First-principles data

| Formula | Space group | Case | Functional | Result | observed |
|---|---|---|---|---|---|
| scheelite-type neodymium arsenate | - | - | DFT-HSE06 | net magnetic moment μ 0.5 μB/atom | - |
| (11-20)-oriented Zr2Ni4InGa surface | No. 164 | 10.4 Å film | SOGGA | work function Φ 4.3 eV | - |
| CrMoAs2 | Pmc21 | (010) surface, 12.5 Å film | DFT-r2SCAN | density of states N(E) averaged over approximately EF ± 0.2 eV 0.742 states/eV per atom | - |
| Ca2CuGe2 | No. 12 | - | DFT-r2SCAN | bulk elastic modulus 60 GPa | - |
| HfMnIr2 | No. 225 | - | DFT-HSE06 | net magnetic moment μ 1.3 μB/atom | - |
| beta-MoGe2 | I4/mmm | Pt substituting for Ge, 1 in 18 | optB88-vdW | substitutional energy 0.8 eV | - |
| Ta3Nb5N12 | Pm | - | PET-OMAD-S (machine-learned potential) | VRH shear modulus G 159.8 GPa; E_Hill 410.5 GPa; maximum phonon frequency at Γ (simulation cell) 742.1 cm⁻¹; νH 0.284; longitudinal sound speed in the polycrystalline material 7.304 km/s; S-wave velocity of the polycrystalline material 4.010 km/s | - |
| (010)-oriented TiTaMo3 surface | No. 42 | 6.8 Å film | N12 | work function Φ 4.4 eV | - |
| Fe7Co2PtNi4 | No. 10 | Cu atom occupying a Co lattice site, 1 in 4 | MACE-MPA-0 (machine-learned potential) | substitutional energy 0.1 eV | - |
| SrLaIr4Ge4 | No. 123 | neutral Ir on the Ge site (site 1 of 2), 30-atom cell | r2SCAN-L | density of states N(E) averaged over approximately EF ± 0.4 eV 0.390 states/eV per atom | - |
| (10-10)-oriented Nb2V3Fe surface | No. 194 | 4.3 Å film | DFT-HSE06 | density of states N(E) averaged over approximately EF ± 0.2 eV 0.549 states/eV per atom | - |
| Te2As2Se | R-3m | sheet, 2 layers | HSE03 | calculated E_gap 1.0 eV | bulk Te2As2Se (amorphous): optical gap = 0.83 eV (298 K, glass; edge at 15% transmission, 0.178 cm thick (absorption about 8 cm-1), optical transmission) |